A periodically ordered alloy containing 1 Ru_Cu per 16 Cu lattice sites in Cu (Fm-3m) (charge-neutral Cu15Ru supercell (Im-3m) under uniaxial tensile stress along [110]) was studied in RPBE, where its tensile Cauchy stress σ at a strain of 10% equals 3.75 GPa.